{"compound": "Al2SbAs", "space_group": "P-4m2, tetragonal", "system": "gold in an interstitial position, ordered alloy", "method": "DD-RSH-CAM", "nearest-neighbor Au-Al distance (charge state +1) [Å]": 2.60}